WC predicts that VPd3 (Pm-3m) has a net magnetic moment μ of 0.31 μB/atom.
DFT-LDA gives BaAg2Ga (R-3m) a calculated band gap of 0.00 eV.
r2SCAN meta-GGA predicts that ZnCdSn3O8 (Cm) (+0.5% [010] uniaxial strain) (remark: without LO-TO splitting) has a highest-frequency Γ mode without LO–TO splitting of 670 cm-1.
r2SCAN+D3(BJ)-ATM+SOC gives HfTaGa (Ima2) a calculated band gap of 0.00 eV.